{"compound": "amorphous In-Ga oxide (In:Ga = 1:2)", "system": "In atom (bonded to 5 O; 3.52 Å from the defect) at an O vacancy holding one H (charge -1; as H on metal; the missing O was bonded to 4 In; nearest metals In at 2.0 Å, In at 2.1 Å, In at 2.2 Å, In at 2.8 Å and Ga at 3.3 Å)", "method": "LAK on r²SCAN geometries", "remark": "such values missed their lab check, which had only other elements; a learned potential made the glass; metals trap two of the electrons, and in HSE06 such forms are almost never as stable as charge +1", "¹¹⁵In quadrupolar coupling constant C_Q [MHz]": 69}
{"compound": "2×1-reconstructed Ge(001), otherwise H-terminated", "system": "reaction AsH2C(CH3)3(g) → AsHC(CH3)3* + H* (dissociative adsorption) at the two atoms of one dimer (bare Ge and bare Ge), 2.56 nm² simulation cell", "method": "transition-state theory on HSE06-D3(BJ)//r²SCAN+rVV10 with a ωB97M-V cluster correction", "remark": "r2SCAN+rVV10 missed its lab check on barriers", "log10 of the surface reaction rate constant in s⁻¹, starting from the adsorbed state, at 300 °C": 4.9, "log10 of the surface reaction rate constant in s⁻¹, starting from the adsorbed state, at 400 °C": 6.1, "log10 of the surface reaction rate constant in s⁻¹, starting from the adsorbed state, at 500 °C": 7.0}
{"compound": "oxygen-deficient antipolar Pbca ZrO2 with cation fractions of 3.12% La and 3.12% Ga compensated by vacancies at 1.56% of the oxygen positions", "system": "stress-free, Zr30LaGaO63 SQS supercell, one configuration", "method": "r²SCAN+rVV10", "remark": "not checked against measurements", "energy relative to the polar orthorhombic Pca2_1 phase [meV per formula unit]": -16.7}
{"compound": "β-gallium oxide", "system": "Se_O center, 4i site, CN = 3 (Ga), mean d = 1.91 Å", "method": "r²SCAN", "remark": "this charge state isn't settled", "nearest-neighbour Se–O distance, charge state +6 [Å]": 1.72, "Δr(Se) from the lattice site, q = +6 [Å]": 1.65, "nearest-neighbour Se–O distance, charge state +4 [Å]": 1.80, "Δr(Se) from the lattice site, q = +4 [Å]": 0.82, "nearest-neighbour Se–O distance, charge state +2 [Å]": 1.86, "Δr(Se) from the lattice site, q = +2 [Å]": 0.63}
{"compound": "amorphous InGaZnO4 of low density (5.24 g/cm³)", "system": "Ga atom (bonded to 4 O; 3.55 Å from the defect) at an O vacancy holding two H (charge +2; as one H on metal and a hydroxyl; the missing O was bonded to 2 In and 2 Zn; nearest metals In at 2.0 Å, In at 2.2 Å, Zn at 2.2 Å, Zn at 2.3 Å and Ga at 3.4 Å)", "method": "r²SCAN", "remark": "not checked against measurements; a learned potential made the glass; without the cell's charged background, about 0.2 eV higher per unit of positive charge; with the core hole its sign may differ", "Ga 1s XPS binding energy shift (initial-state approximation) referenced to the mean of all Ga sites in the defect-free film [eV]": 0.26, "Ga 1s BE shift (initial state only, same atom, defective minus pristine) [eV]": 0.21}
{"compound": "zinc-blende SiGe", "system": "V_Ge center, an ordered alloy, charge -2, spin 1, about D2d symmetry, nucleus: Ge with 4 Si at 2.41 to 2.51 Å, 2.51 Å from the atom with the most spin, mean of 4 alike", "method": "HSE06", "remark": "a lower, rearranged state exists; the state is in doubt; the isotropic part lacks core polarization", "isotropic ⁷³Ge hyperfine constant [MHz]": -17.6, "anisotropic ⁷³Ge hyperfine coupling constant b (A∥ = a + 2b) [MHz]": -1.52}
{"compound": "Al2SiO5 in the amorphous state", "system": "reaction Si-O + H2O → Si-OH + H-O of one molecule with one Si-O bond, for one representative 1.61 Å Si–O bond, attacked Si coordinated by 4 O, leaving O by 2 Si, Si–O–Si angle 144°", "method": "r²SCAN+rVV10", "remark": "a learned potential made the glass; other bonds change too", "zero-point contribution to the precursor-state energy (referenced to the gas-phase molecule and pristine glass) [eV]": 0.13}
{"compound": "OH-terminated amorphous TiO2 (4.1 OH nm⁻²)", "system": "reaction O-H* + MoO2Cl2 → O-MoO2Cl* + HCl at a full inhibitor layer of butylphosphonic acid (bound by BuPO3H2 + OH* → PC4H10O3* + H2O; 3.4 per nm²), less one molecule per cell,, 1.46 nm² supercell, gas pressure 10 Pa", "method": "transition-state theory on r²SCAN+rVV10", "remark": "not checked against measurements; a lower path may exist; an unconfirmed saddle; one patch of a glass that a learned potential made; the reference layer relaxed to a lower form; with estimated vibrations", "Arrhenius parameter E_a for the rate constant from the adsorbed state at 400 °C [eV]": 1.31, "log10 of the pre-exponential factor for the reaction from the adsorbed state in s⁻¹ at 400 °C": 13.2, "log k (base 10, k in s⁻¹) for the surface reaction from the adsorbed state at 400 °C": 3.4, "log10 γ (γ = reaction probability per collision) at 400 °C": -9.8}
{"compound": "NH2/NH-terminated β-Si3N4(0001) (6.0 NH2 nm⁻², 6.0 NH nm⁻²)", "system": "gain peak (mostly the twist of NH2 bonded to two Si; the higher in wavenumber of 2 such) in the infrared difference spectrum (after less before, reacting groups only, field normal to the surface, 20 cm-1 line width) of the step N-H* + MoF6 → N-MoF5* + HF, slab model with a cell area of 1.5 nm²", "method": "r²SCAN+rVV10", "remark": "such values missed their lab check in r2SCAN+rVV10; the product may have lower forms", "harmonic frequency ω [1/cm]": 1150}
{"compound": "wurtzite Al0.83Sc0.17N with Gd on 4.17% of the cation sites", "system": "stress-free, one quasi-random Al38Sc8Gd2N48 cell", "method": "PBEsol", "static dielectric constant perpendicular to c at fixed strain": 9.58, "c-axis static dielectric constant, strain-clamped": 12.04}
{"compound": "(2×1) phase of H-covered Si(001)", "system": "reaction H* + H* → H2(g) (recombinative desorption) with one atom from each of two neighbouring top atoms that aren't dimerised (SiH-H and GeH-H), 2.36 nm² simulation cell", "method": "rev-vdW-DF2//r²SCAN+rVV10", "remark": "r2SCAN+rVV10 missed its lab check on barriers; a lower path may exist", "barrier height [eV]": 2.23, "reverse reaction barrier relative to the adsorbed product state [eV]": 2.25}
{"compound": "SiH3* dissociation to SiH2* + H* over the hexagonal MoSi2(10-11) surface with Si termination", "method": "harmonic transition-state theory on r²SCAN+rVV10//rev-vdW-DF2", "remark": "the same calculation in rev-vdW-DF2 missed its lab check on barriers", "log10 k_fwd (s⁻¹) at 200 °C": 12.7, "log10 k_fwd (s⁻¹) at 300 °C": 12.7, "log10 k_fwd (s⁻¹) at 400 °C": 12.7, "log10 of the site-normalized backward rate constant in s⁻¹ at unit coverages, 300 °C": 8.4}
{"compound": "gaseous BF3(thf)", "system": "name: trifluoro(tetrahydrofuran)boron", "method": "ωB97M-V//ωB97X-D3(BJ)", "cation ΔE_relax (neutral geometry → loosely bound fragments) [eV]": -1.64}
{"compound": "ferroelectric t-PbTiO3(001) (P4mm) between (001)-oriented vanadium plates with no voltage across them", "system": "17 cation planes with PbO outermost, V in the bcc structure strained to the film's in-plane cell, sharp-interface monodomain model", "method": "PBEsol with a finer k-mesh on r²SCAN+rVV10 geometries", "remark": "the same calculation in r2SCAN+rVV10 missed its lab check; the electrode is strained by up to 7.9%; carriers spilled into the film in r2SCAN+rVV10, so barriers and fields reflect a pinned band edge, not the interface; includes any change in the interface's bonding", "Δφ_Bn on switching P from pointing toward the electrode to pointing away from it [eV]": -0.04}
{"compound": "gas-phase dissociative electron attachment e⁻ + BMe2(NMe2) → BMe(NMe2)⁻ + CH3", "method": "ωB97M-V//ωB97X-D3(BJ)", "remark": "not checked against measurements", "0 K thermochemical limit for the reaction [eV]": 4.49}
{"compound": "the reaction Al(acac)(CH3)* → Al(CH3)* + acac* on Mo(321)", "system": "acac: acetylacetonate", "method": "optB88-vdW//rev-vdW-DF2", "remark": "the same calculation in rev-vdW-DF2 missed its lab check", "reaction barrier measured from the adsorbed reactant [eV]": 1.25}
{"compound": "(2×2)-O_fcc/Ir(111) at θ_O = 0.25", "system": "surface O atom (bonded to Ir, and to Hf of the adsorbate; 0.8 Å above the adsorbate-free surface's top heavy atom) beside reacted HfI4 (split into HfI3 (on Ir and O) and I (on Ir)), at a coverage of 0.98/nm²", "method": "r²SCAN on r²SCAN+rVV10 geometries", "remark": "other products may be lower", "ground-state q_Bader(O) [e]": -1.01, "Bader atomic charge q(O) in the core-hole final state, hole charge counted [e]": -0.70}
{"compound": "the gas-phase silylation Mo(CH2CHCH2)Cp(CO)2 + SiH4 → Mo(CH2CHCH2)(SiH3)(CO)2 + CpH", "method": "r²SCAN-D4//ωB97X-D3(BJ)", "remark": "not checked against measurements; the saddle lies below the separated products", "enthalpy barrier at 298 K with respect to the free reactants on the singlet potential energy surface [kJ/mol]": 220.5}
{"compound": "TS of the protolysis AlCl3(g) + HI(g) → AlCl2I(g) + HCl(g)", "system": "along the singlet reaction coordinate", "method": "ωB97X-D3(BJ)", "imag. freq. (abs. value) [1/cm]": 668, "Σq_Hirshfeld (atoms of reactant 1) [e]": -0.12}
{"compound": "amorphous 2:1:2 indium-gallium-zinc oxide", "system": "O atom (bonded to 2 In and 2 Zn; 2.85 Å from the defect) at an O vacancy holding two H (charge 0; as two H on metals; the missing O was bonded to 2 In, 1 Ga and 1 Zn; nearest metals Zn at 1.9 Å, In at 2.2 Å, Ga at 2.3 Å, In at 2.6 Å and Zn at 3.1 Å)", "method": "HSE06 on r²SCAN geometries", "remark": "such values missed their lab check; a learned potential made the glass; includes a lasting rearrangement of the glass", "¹⁷O quadrupolar coupling constant C_Q [MHz]": -1.59}
{"compound": "intermediate in the gas-phase formation of ScBr2Cl and AlBrCl2 from ScBr3 and AlCl3 via ligand exchange", "system": "singlet, with both the reactant and the product bonds", "method": "PW6B95-D3(BJ)//ωB97X-D3(BJ)", "remark": "not checked against measurements", "H_rel (298 K, separated reactants as zero) [kJ/mol]": -159.4}
{"compound": "amorphous 1:1:4 indium-gallium-zinc oxide", "system": "O atom (bonded to 1 In and 3 Zn; 3.02 Å from the defect) at an O vacancy holding one H (charge +1; as H on metal; the missing O was bonded to 4 Zn; nearest metals Zn at 2.1 Å, Zn at 2.3 Å, Zn at 2.4 Å, Zn at 2.6 Å and Zn at 3.3 Å)", "method": "r²SCAN", "remark": "such values missed their lab check; a learned potential made the glass; includes a lasting rearrangement of the glass", "¹⁷O quadrupolar coupling constant C_Q [MHz]": 2.28, "asymmetry parameter of the nuclear quadrupole interaction": 0.63}
{"compound": "one Mg atom on free-standing monolayer h-BN with a single B vacancy", "system": "where it lands", "method": "r²SCAN+rVV10", "remark": "this method missed its lab check", "out-of-plane distance from the centre plane of the sheet [Å]": 1.29}
{"compound": "beta-silicon carbide", "system": "K_C center", "method": "r²SCAN with HSE06 band edges", "(2+/1+) double donor level above the valence band [eV]": 1.63, "(2+/1+) double donor level below the conduction band [eV]": 0.60}
{"compound": "amorphous 1:2:1 indium-gallium-zinc oxide", "system": "In atom (bonded to 6 O; 3.38 Å from the defect) at an O vacancy holding two H (charge +2; as one H on metal and a hydroxyl; the missing O was bonded to 2 In, 1 Ga and 1 Zn; nearest metals Zn at 2.0 Å, Ga at 2.1 Å, In at 2.5 Å, In at 2.9 Å and Ga at 3.2 Å)", "method": "HSE06 on r²SCAN geometries", "remark": "such values missed their lab check, which had only other elements; a learned potential made the glass; the sign means little, as η is near 1", "¹¹⁵In quadrupolar coupling constant C_Q [MHz]": -165}
{"compound": "amorphous 3:1:2 indium-gallium-zinc oxide", "system": "O atom (neighbours Ga at 1.87 Å (which has 4 O), In at 2.17 Å (5 O), In at 2.17 Å (5 O); 2.91 Å from the defect) at an O vacancy (charge +2; the missing O was bonded to 1 In, 1 Ga and 2 Zn; nearest metals Zn at 2.3 Å, In at 2.7 Å, Zn at 2.7 Å, Ga at 2.9 Å and Ga at 3.3 Å)", "method": "r²SCAN with a full core hole", "remark": "such values missed their lab check; a learned potential made the glass", "O K-edge onset energy relative to that of the same atom in the defect-free cell [eV]": -0.13, "O K-edge absorption centroid shift relative to the same atom without the defect [eV]": -0.29}
{"compound": "MoO2Cl⁺ + OH⁻ channel in the electron-impact ion-pair dissociation of gas-phase MoO2Cl(OH)", "method": "PBE0-D3(BJ)//ωB97X-D3(BJ)", "remark": "not checked against measurements", "0 K thermochemical limit for the reaction [eV]": 12.28}
{"compound": "hydroxylated α-cristobalite SiO2(101) (4.9 OH/nm², single silanols)", "system": "etch step (*O)3GeF + HF(g) → (*O)2GeF2 + *OH (HF breaking the Ge-O back bond; Ge in place of the reacting Si atom), lateral cell size: 1.63 nm²", "method": "transition-state theory on rev-vdW-DF2//r²SCAN+rVV10", "remark": "r2SCAN+rVV10 missed its lab check on barriers; a lower path may exist", "base-10 logarithm of the reaction rate in s⁻¹ per unoccupied site, starting from the gaseous reactant at 1 Torr and 25 °C": -9.0, "base-10 logarithm of the reaction rate in s⁻¹ per unoccupied site, starting from the gaseous reactant at 1 Torr and 250 °C": -4.2, "base-10 logarithm of the reaction rate in s⁻¹ per unoccupied site, starting from the gaseous reactant at 1 Torr and 600 °C": -1.5, "log10 k (k in s⁻¹, reaction from the adsorbed state, 25 °C)": -8.9, "log10 k (k in s⁻¹, reaction from the adsorbed state, 250 °C)": 0.1, "log10 k (k in s⁻¹, reaction from the adsorbed state, 600 °C)": 4.9}
{"compound": "wurtzite zinc oxide", "space_group": "No. 186", "system": "V_Zn–Cu_Zn pair, charge -2, spin 1/2, about Cs symmetry, nucleus: Zn with 4 O at 1.94 to 1.97 Å, 3.29 Å from the atom with the most spin", "method": "PBEsol on HSE06 geometries", "quadrupole coupling constant of ⁶⁷Zn [MHz]": -1.56, "atomic spin population (Voronoi partitioning) [electrons]": 0.001}
{"compound": "F at the coincidence interface between Rh(111) and bilayer graphene", "system": "substituting for Rh 0.7 Å from the interface plane, one solute atom per 0.81 nm², matched at 13:16 surface cells, rotated by 13.9°, graphene strained by -1.6% and -1.6%", "method": "r²SCAN+rVV10", "remark": "not checked against measurements; an idealized interface, with no sites tried inside the graphene; the solute relaxes over 1 Å off that site", "segregation energy relative to a substitutional site in bulk Rh (negative = favorable segregation) [eV]": -2.47}
{"compound": "zinc-blende InP", "space_group": "F-43m", "system": "O on P's site next to a vacancy of In, charge -2, atom: In with 1 O at 2.17 Å and 3 P at 2.58 Å, 2.2 Å from the defect", "method": "PBEsol ΔSCF on r²SCAN geometries", "remark": "such values missed their lab check, which had only other elements; one k-point can split like atoms by about 0.3 eV", "In 3d BE shift vs. pristine crystal [eV]": -0.17}
{"compound": "wurtzite aluminum nitride", "space_group": "No. 186", "system": "P_N center", "method": "r²SCAN", "remark": "this charge state isn't settled", "μ_P in the PAW sphere at defect charge state q = +3 [Bohr magnetons]": 0.27, "μ_P in the PAW sphere at defect charge state q = +1 [Bohr magnetons]": 0.26}